Simulation summary

| formula | symmetry | method | remark | formation energy [eV per atom] |
|---|---|---|---|---|
| MgNiSi | Pnma | HSE06 | doubtful: it includes the strain energy of another functional's geometry | -0.43 |